Calculated properties

When ordered Mg0.6Zn0.4O (space group R-3m, #166) is calculated with r2SCAN, the harmonic average of the effective mass of holes over crystal directions is 1.128 m0.